Q: What does HSE06 on r²SCAN geometries give for an O atom (of a hydroxyl; neighbours Ga at 1.87 Å (which has 4 O), Zn at 2.01 Å (4 O); H at 0.969 Å; 0.97 Å from the defect) at interstitial H (charge -1; as a hydroxyl; nearest metals Ga at 2.4 Å, Zn at 2.5 Å, Zn at 2.9 Å, Zn at 2.9 Å and Ga at 3.1 Å) in InGaZnO4 quenched into the amorphous state at 3 K ps⁻¹ (remark: such values missed their lab check; a learned potential made the glass; metals trap two of the electrons, and in HSE06 such forms are almost never as stable as charge +1)?
A: The nuclear quadrupole coupling constant C_Q of ¹⁷O is -7.05 MHz and the asymmetry parameter of the nuclear quadrupole interaction is 0.77.